Calculated properties

## potassium tin oxide (K4SnO4) (P-1), (101) surface
DFT (r2SCAN) results
surface formation energy: 0.36 J m-2

## CuAlGeS4 (I-4), (100) surface
DFT (r2SCAN) results
remark: may be polar
surface formation energy: 1.06 J m-2

## L12 Cu3Al, (111) surface
DFT (r2SCAN) results
surface formation energy: 1.47 J m-2

## orthorhombic CaZrO3 (Pnma), (121) surface
r2SCAN+rVV10 results
surface formation energy: 1.57 J m-2

## SrZnMn(PO4)2 (P-1), (-111) surface
r2SCAN+U results
surface formation energy: 0.55 J m-2

## Fe5Co2 intermetallic (R-3m), (11-20) surface
DFT (r2SCAN) results
surface formation energy: 2.66 J m-2

## MoO3 (Pbcn), (001) surface
DFT (PBEsol) results
surface formation energy: 0.29 J m-2

## bismuth indium oxide (Bi3In5O12) (Ia-3d), (100) surface
DFT (r2SCAN) results
remark: may be polar
surface formation energy: 0.95 J m-2

## yttrium aluminum nitride (YAlN2) (Pmc2_1), (120) surface
DFT (r2SCAN) results
surface formation energy: 1.37 J m-2

## Cu7Zn9 intermetallic (Pm-3m), (211) surface
DFT (LDA) results
surface formation energy: 1.57 J m-2

## Ca2LaRh (Cmcm), (041) surface
DFT (r2SCAN) results
surface formation energy: 0.55 J m-2

## Ti2NbBi intermetallic (P4_2/mmc), (221) surface
DFT (LDA) results
surface formation energy: 1.70 J m-2